Computed values

1. Ca$_{3}$PdNi [P2$_{1}$/m]: optPBE-vdW average DOS within approximately ±0.2 eV of the Fermi level 0.518 states/eV per atom
2. silicon monosulfide [Cmc2$_{1}$]: DFT (LDA) average DOS within approximately ±0.2 eV of the Fermi level 0.038 states/eV per atom